At the BEEF-vdW on rescaled rev-vdW-DF2 geometries level, the Pt(111) surface bearing a layer of atomic O (θ_O = 14.8 atoms/nm²) (remark: the same calculation in rev-vdW-DF2 missed its lab check on pure metals; metastable, as a structure with a displaced host atom lies over 1 eV lower) shows a mean adsorption energy per O atom (O taken from gaseous H2O minus H2, negative if exothermic) of 2.21 eV.